Computed values

formula	space group	case	theory	remark	result
312 MAX phase Ti3C2Ge	-	-1% uniaxial strain along [1-100]	DFT (r2SCAN)	-	DOS near EF (about ±0.4 eV) 0.297 states/eV per atom
ZrNbO4	P21/m	at 6 GPa	DFT (r2SCAN)	doubtful	DOS near EF (about ±0.4 eV) 0.555 states/eV per atom
V6O13	C2/m	-1.5% biaxial strain in the (001) plane	DFT (PBE)	-	DOS near EF (about ±0.4 eV) 0.318 states/eV per atom; spin polarisation of the electronic states near the Fermi level 61.28 %; maximum site-projected spin moment 0.722 Bohr magnetons; mean in-plane stress (negative in compression) -5.574 GPa
MoReTe4	C2/m	-2.4% uniaxial strain along [010]	rev-vdW-DF2	-	DOS near EF (about ±0.4 eV) 0.376 states/eV per atom; uniaxial normal stress (compression negative) -1.624 GPa